r²SCAN predicts that an O atom (bonded to 1 In and 2 Zn; 3.41 Å from the defect) at an O vacancy holding one H (charge -1; as H on metal; the missing O was bonded to 1 In, 1 Ga and 2 Zn; nearest metals Ga at 1.9 Å, Zn at 2.4 Å, Zn at 2.5 Å, In at 2.9 Å and Ga at 3.4 Å) in amorphous InGaZnO4 generated with a cooling rate of 270 K/ps (remark: not checked against measurements; a learned potential made the glass; it may ionize in a larger cell; metals trap two of the electrons, and in HSE06 such forms are almost never as stable as charge +1; without the cell's charged background, about 0.2 eV higher per unit of positive charge; with the core hole its sign may differ) has an initial-state O 1s binding-energy shift (relative to its element's mean in the defect-free film) of -0.19 eV and an initial-state O 1s binding-energy shift (relative to the same atom without the defect) of 0.00 eV.